Formula, Symmetry, Case, Method, Remark, Result
magnesium interstitial in amorphous Ta3N5, -, "defect charge +2, energetically preferred site of each cell, arithmetic mean over cells", r²SCAN, a learned potential made the glass, Bader charge of Mg 1.73 e; net spin moment 0.0 μB
monoclinic HfO2, -, "C(O)-Mg(Hf) associate, charge -2, on the O site with 3 Hf at 2.04 to 2.14 Å, atom: Mg with 6 O at 2.02 to 2.30 Å, part of the defect", r²SCAN, -, Bader charge of Mg (ground state) 1.70 e
RhSi, No. 62, "one added atom of magnesium, having replaced one Si by kick-out, that Si pushed off its site", r²SCAN, -, Bader charge of Mg 1.59 e; magnetic moment of Mg 0 μB; relaxation volume 18.4 Å³; shortest Mg-Si distance 2.40 Å; shortest Mg-Rh distance 2.42 Å
cubic Sc2O3, No. 206, "Mg(Sc)-v(O) associate, charge -1, on the Sc site with 6 O at 2.12 Å, atom: Mg with 5 O at 2.08 to 2.13 Å, part of the defect", r²SCAN, leaves out electrons in basins with no nucleus, Bader charge of Mg (ground state) 1.66 e
AuAl2, Fm-3m, "Mg migration by the vacancy mechanism, on Al's site, paired with a vacancy of Al", r²SCAN, -, Bader charge of Mg (at the transition state) 1.58 e; magnetic moment of Mg (at the transition state) 0 μB; relaxation volume (at the transition state) 6.2 Å³; shortest Mg-Au distance (at the transition state) 2.67 Å; shortest Mg-Al distance (at the transition state) 3.02 Å
magnesium interstitial in amorphous Ta75Si25, -, "seeded in the largest open-volume sites and relaxed, site-averaged", r²SCAN, a learned potential made the glass, Bader charge of Mg (at rest) 1.51 e; Bader volume of Mg (at rest) 5.1 Å³; magnetic moment of Mg (at rest) 0 μB; distance from Mg to its nearest atom (at rest) 2.54 Å